Simulation summary

Within PET-OMat-S (machine-learned potential), Ga5AlSb4As2 (space group Cm) is found to have an incompressibility of 48 GPa.

YAlB2O6 (space group R-3) was studied in r²SCAN, where its incompressibility equals 183 GPa.